{"compound": "CI2Tb2", "space_group": "P-3m1", "method": "HSE06", "remark": "4f levels left out", "computed smallest direct band-gap energy E_g,dir [eV]": 1.41}